Calculated properties

monoclinic O2Zr, N_i, net magnetization 0 μB (q = -1), 1 μB (q = -2) by DD-r2SCAN (remark: one charge is never the lowest (negative U)) → configuration coordinate displacement ΔQ for the -1/-2 transition 7.28 amu^½ Å, maximum displacement of any atom between the q = -1 and q = -2 geometries 1.23 Å
amorphous In-Ga-Zn oxide (In:Ga:Zn = 1:1:2), O atom (neighbours Ga at 1.89 Å (which has 4 O), Zn at 2.01 Å (4 O), Zn at 2.03 Å (5 O), In at 2.12 Å (6 O)), defect-free, quenched sample 6, 1 eV broadening, energy scale calibrated to ZnO's measured peak by r2SCAN with a full core hole (remark: such values missed their lab check; a learned potential made the glass) → leading-edge position of the O K-edge XAS at σ_abs = 0.25 Mb 532.26 eV, E_centroid (O K-edge XAS, 528–548 eV) 538.85 eV, energy of the 1st of 2 peaks in the oxygen K-edge X-ray absorption spectrum 536.0 eV, position of the 2nd of 2 oxygen K-edge absorption peaks 542.9 eV
Mo(N(CH3)2)4 adsorbed on Mo(321) precovered with 6.6 CO per nm², slab cell with a surface area of 1.67 nm² by rev-vdW-DF2 (remark: this method missed its lab check on clean surfaces; the layer rearranges into a higher form than its reference, and a lower one may exist; an adsorbed state may be short-lived) → adsorption energy relative to that on the clean surface (positive = destabilized) 1.43 eV
Al2O3, primary knock-on aluminum atom, corundum phase, site bonded to 6 oxygen atoms, 190-atom box at 0 K, one simulation with 39.1 eV transferred to the atom, knock-on in the [0.22 -0.47 0.25 1] direction, 41° from head-on with a bonded neighbor, initial line of flight missing the aluminum atom 2.6 Å ahead by 0.7 Å by HSE06 on r2SCAN geometries (remark: not checked against measurements) → trajectory's peak potential energy above that of the defect-free crystal 25.25 eV
amorphous In-Zn-O with In:Zn = 1:2, O atom (bonded to 1 In and 3 Zn; 2.50 Å from the defect) at an O vacancy (charge 0; the missing O was bonded to 5 Zn; nearest metals Zn at 1.7 Å, Zn at 1.8 Å, Zn at 2.0 Å, Zn at 2.1 Å and Zn at 2.5 Å) by HSE06 on r2SCAN geometries (remark: such values missed their lab check; a learned potential made the glass; it may ionize in a larger cell) → oxygen-17 quadrupolar coupling C_Q 1.81 MHz
interstitial H in non-crystalline Sn-Zn oxide of metal ratio Sn:Zn = 1:2, N = 154 atoms, sample 2 by hybrid DFT (HSE06) (remark: a learned potential made the glass; not checked against measurements; the RPA puts such levels lower in energy; corrected for the glass's own relaxation) → level depth EC − ε(+1/-1) with each charge at its own most stable site (charge -1 limited to the hydride form) -0.72 eV, energy of the conduction band minimum relative to the (+1/-1) transition level, between each charge state's most favourable site -0.32 eV
the aqueous equilibrium [Pb(H2PO4)(H2O)4]⁺ + H2PO4⁻ ⇌ [Pb(H2PO4)2(H2O)3] + H2O, ligand, in any protonation state: phosphate by PBE0-D3(BJ)/SMD//B3LYP-D4 with no outer waters (remark: the same calculation in ωB97M-V/SMD missed its lab check; the method's mean absolute error on like measurements is 10.0 log units) → common logarithm of the equilibrium binding constant at 25 °C 7.6
hafnon (HfO4Si), (La_Hf + La_Hf) complex, charge -1, spin 1/2, about C2h symmetry, nucleus: O with 1 Si at 1.60 Å, 1 Hf at 2.09 Å and 1 La at 2.50 Å, 2.47 Å from the atom with the most spin, mean of 2 alike by r2SCAN on HSE06 geometries (remark: in a test radical the isotropic part was over 25% off the all-electron value) → isotropic part of the ¹⁷O hyperfine tensor -12.2 MHz, anisotropic ¹⁷O hyperfine coupling constant b (A∥ = a + 2b) -17.8 MHz
reaction [Sn(H2PO4)(OH)3(H2O)2] + H3PO4 ⇌ [Sn(H2PO4)2(OH)2(H2O)2] + H2O in aqueous solution, ligand, in any protonation state: phosphate by ωB97M-V/C-PCM//B3LYP-D4 with no outer waters (remark: not checked against measurements, and ωB97M-V/SMD's mean absolute error on binding constants is 9.3 log units) → common logarithm of the reaction equilibrium constant at 25 °C 9.6
clean rutile TiO2(110), ordered monolayer of the amine C10H6F17N (R-NH2 → RNH2*, R = 1H,1H,2H,2H-perfluorodecyl) by optB88-vdW on rev-vdW-DF2 geometries (remark: this kind of calculation missed its lab check; sensitive to the slab's thickness) → optimal packing density among 2.09, 2.61 and 3.49 (lowest energy per molecule) 2.61 molecules/nm²
monoclinic HfO2 (P21/c), Sc on Hf's site next to interstitial Cu, charge +1, spin 1/2, about C1 symmetry, nucleus: Sc with 7 O at 2.05 to 2.33 Å and 1 Cu at 2.51 Å, part of the defect, 2.51 Å from the atom with the most spin by PBEsol on HSE06 geometries → N↑ − N↓ in the atom's Voronoi cell -0.005 electrons
β-N4Si3, (B_Si + Mg_Si) complex, charge 0, spin 1/2, about C1 symmetry, nucleus: Si with 4 N at 1.70 to 1.92 Å, 2.72 Å from the atom with the most spin by DD-PBE0 on HSE06 geometries (remark: the isotropic part lacks core polarization) → ²⁹Si Fermi contact term -42.9 MHz, anisotropic ²⁹Si hyperfine constant b (A∥ = a + 2b) -4.35 MHz
short-circuited HfN(111)/Al0.75Y0.25N(0001)/HfN(111) capacitor with a wurtzite film and Hf-terminated electrodes, tFE = 8 cation layers, ordered alloy (minority-cation zigzag chains), B1-HfN strained to match the FE, single domain, abrupt electrode/FE interfaces by r2SCAN+rVV10 (remark: not checked against measurements) → minimum principal strain of the electrode matched to the film (tensile positive) 0.8 %, upper principal value of the electrode's lattice-mismatch strain when fitted to the film (positive if stretched) 4.8 %
wurtzite AlN, Pt_Al, charge -1, spin 1, about Cs symmetry, nucleus: Pt with 4 N at 2.11 to 2.17 Å, part of the defect and with the most spin by r2SCAN on HSE06 geometries (remark: transition-metal guests' couplings missed their lab check; the orbital term is left out, and may be large; in a test radical the isotropic part was over 25% off the all-electron value) → anisotropic ¹⁹⁵Pt hyperfine coupling constant b (A∥ = a + 2b) -85.8 MHz
V_O–N complex near the a-SiO2/a-InGaZnO4 interface, 1.3 angstroms inside the InGaZnO4 (amorphous) from interface 1 by DFT (r2SCAN) (remark: one site in one model; a lower structure may be missing; the passivant doesn't stay bonded at the defect; includes a wider rearrangement of the stack; an unsure charge correction; not checked against measurements) → ΔE of the passivation reaction with N2 molecules as reference, EF = midgap of a-InGaZnO4 (ΔE < 0 exothermic) 2.09 eV, passivation reaction energy with NH3 as source and 3/2 H2 as by-product, EF at mid-gap of amorphous InGaZnO4 (negative if exothermic) 3.08 eV
wurtzite GaN (P63mc), Ca on Ga's site next to P on N's site, net spin 0 μB at charge +3 and 1 μB at charge +2, in a metastable form at charge +3 by DD-r2SCAN (remark: it has rearranged away from the named sites; one charge is never the lowest (negative U); the same atoms are lower as another defect) → configuration coordinate displacement ΔQ for the +3/+2 transition 2.04 amu^½ Å, maximum displacement of any atom between the q = +3 and q = +2 geometries 0.12 Å
an intermediate of the gas-phase ligand exchange RhHF5 + SiH4 → RhH2F4 + SiH3F, quartet, whose only reacting bonds are the old Rh-F and the new Si-F by r2SCAN-D4//ωB97X-D3(BJ) (remark: not checked against measurements; a species has a lower, rearranged form) → H − H(separated reactants) at 298 K -149.6 kJ mol⁻¹
vacant N site near the interface of SiO2 on both polar faces of Al0.25Ga0.75N, 0.7 Å into the Al0.25Ga0.75N from interface 2, the N face, (000-1), of Al0.25Ga0.75N against SiO2, total charge +2, reaction: H in the N vacancy → the vacancy + H on a nearby anion by DFT (r2SCAN) (remark: one path at one site in one model; may include a change elsewhere in the stack; not checked against measurements) → forward activation energy 1.63 eV
YAG (Y3Al5O12) (Ia-3d), Pd on Y's site by G0W0 from r2SCAN + r2SCAN relaxation energies (remark: less sure for a partly filled d or f shell; the carriers may be the host's own; a charge may not be stable; the host's gap may be too narrow; a doubtful quasiparticle; not converged with the cell's size; not checked against measurements) → (2+/+) double donor level above the valence band 0.67 eV
AlGaSb2 (P-4m2), Mg_Al, ordered structure, atoms exchanged with the bulk elements by r2SCAN+rVV10 with HSE06 band edges (remark: not checked against measurements) → energy of defect formation with the Fermi level at the gap centre 0.12 eV, favoured charge state with the Fermi energy at the middle of the band gap -1 e
amorphous SiO2 surface with a free OH density of 1.4 nm⁻², one impact of a neutral 50 eV Ar atom, incident along the normal, aimed at a point 0.1 Å from the highest Si atom, on a line that passes 1.28 Å from O at the top and 1.96 Å from H 0.1 Å above the top, slab at 0 K by DFT (r2SCAN) (remark: not checked against measurements; the slab is thin for this impact; one trajectory, not a mean; a learned potential made the glass) → net impact-induced energy change after slab relaxation, counting departed species at rest and taking the unimpacted slab plus free projectile as zero 4.90 eV
homogeneous gas-phase protolytic reaction between HfFI3 and HI producing HfI4 and HF by transition-state theory with Eckart tunneling on CCSD(T)//ωB97X-D3(BJ) (remark: the same calculation in ωB97M-V missed its lab check on rates; its basis overbinds saddles with such heavy atoms, so the barrier is probably too low) → log₁₀[k∞(100 °C)/(cm³ molec⁻¹ s⁻¹)] -19.8, log₁₀[k∞(200 °C)/(cm³ molec⁻¹ s⁻¹)] -18.6, log₁₀[k∞(300 °C)/(cm³ molec⁻¹ s⁻¹)] -17.7, log₁₀[k∞(400 °C)/(cm³ molec⁻¹ s⁻¹)] -17.1
amorphous In-Ga-Zn-O (In:Ga:Zn = 1:3:6), O atom (neighbours Ga at 1.86 Å (which has 4 O), Zn at 1.91 Å (4 O), Zn at 2.00 Å (4 O), Zn at 2.14 Å (5 O); 3.31 Å from the defect) at an O vacancy with one H 3.7 Å away (charge -1; as H on metal; the missing O was bonded to 1 Ga and 3 Zn; the metals nearest to the vacant site are Ga at 1.3 Å, Ga at 1.7 Å, Zn at 2.3 Å, Zn at 3.3 Å and Zn at 3.4 Å) by r2SCAN ΔSCF (remark: not checked against measurements; a learned potential made the glass; metals trap two of the electrons, and in HSE06 such forms are almost never as stable as charge +1; without the cell's charged background, about 0.2 eV higher per unit of positive charge) → O 1s XPS binding energy shift vs. the mean over O atoms in the defect-free film 0.00 eV
(2×1)-reconstructed Si(001) slab with the remaining surface sites capped by Cl atoms, reaction Si2Cl6(g) → Si2Cl5* + Cl* (dissociative adsorption) at the two atoms of one dimer (bare Si and bare Si), A_cell = 2.36 nm² by r2SCAN+rVV10 (remark: this method missed its lab check on barriers) → E(TS) − E(adsorbed reactants) 0.53 eV, barrier height measured from the separated reactants -0.12 eV, reverse barrier height 2.08 eV, overall Ea (max. rise from any state to a later state) 0.53 eV
lanthanum–lead neutral-atom pair in isolation, lanthanum projectile, lead target at rest, energies in the laboratory system, classical scattering by the repulsive branch of the lowest state identified by scalar-relativistic r2SCAN (remark: not checked against measurements) → nuclear stopping cross section at 167 eV 519 eV Å², nuclear stopping cross section at 501 eV 989 eV Å², nuclear stopping cross section at 1670 eV 1900 eV Å², nuclear stopping cross section at 5011 eV 3190 eV Å²
amorphous Ga-Zn-O with Ga:Zn = 1:1, Zn atom (bonded to 4 O; 3.95 Å from the defect) at interstitial H (charge +1; as a hydroxyl; nearest metals Zn at 2.4 Å, Zn at 2.4 Å, Zn at 2.6 Å, Ga at 2.7 Å and Zn at 2.7 Å) by LAK on r2SCAN geometries (remark: such values missed their lab check; a learned potential made the glass; includes a lasting rearrangement of the glass) → C_Q (e²qQ/h) of ⁶⁷Zn 24.9 MHz
H2* on Ir(211) with C5H5 preadsorbed at 2.2 nm⁻², slab cell with a surface area of 1.82 nm² by rev-vdW-DF2 (remark: this method missed its lab check on clean surfaces; it may split as it lands) → ΔE_ads (negative for stable adsorption) -0.13 eV
polar orthorhombic (Pca21) Hf0.25Zr0.75O2 with Ti on 6.25% of the cation sites, fully relaxed, single Zr23Hf7Ti2O64 SQS by DFT (r2SCAN) → direction-averaged clamped-strain static permittivity 27.5, static dielectric constant along the long a axis at fixed strain 22.7, static dielectric constant along b at fixed strain 29.9, static relative permittivity εr along the polar c-axis at constant strain 30.1
amorphous In-Ga-Zn-O (In:Ga:Zn = 3:2:1), Zn atom (bonded to 4 O; 2.44 Å from the defect) at interstitial H (charge +1; as a hydroxyl; nearest metals Ga at 2.4 Å, Zn at 2.4 Å, Zn at 2.6 Å, In at 2.6 Å and In at 2.7 Å) by HSE06 on r2SCAN geometries (remark: such values missed their lab check; a learned potential made the glass; the sign means little, as η is near 1) → C_Q (e²qQ/h) of ⁶⁷Zn -26.8 MHz
B-substituted AlN (P63mc, Al-site dopant fraction 2.78%, dopant concentration 1.3×10²¹ cm⁻³), neutral dopants on a regular lattice, r2SCAN cell of the dopant-free crystal, SOC off by LAK on r2SCAN geometries (remark: the same calculation in HSE06 missed its lab check) → computed ΔEg on doping (host-like band edges) -0.145 eV
beta-Ga2O3 (C2/m), Mo_Ga, charge 0, spin 3/2, on the Ga site with 6 O at a mean 2.00 Å, about Cs symmetry, nucleus: Ga with 6 O at 1.93 to 2.09 Å, 3.12 Å from the atom with the most spin, mean of 2 alike by DD-PBE0 on HSE06 geometries (remark: the isotropic part lacks core polarization) → ⁶⁹Ga isotropic hyperfine coupling 33.4 MHz, anisotropic part (A∥ − a_iso)/2 of the ⁶⁹Ga hyperfine interaction 0.78 MHz
W on a Ni site at the Σ5 (310)[001] symmetric tilt grain boundary of CaF2-type NiSi2, Ni substitutional site, 3.5 Å off the boundary plane, 1 solute/0.92 nm² by DFT (r2SCAN) (remark: not checked against measurements) → segregation energy from substitutional solution in the NiSi2 bulk (negative when the solute is bound) 0.54 eV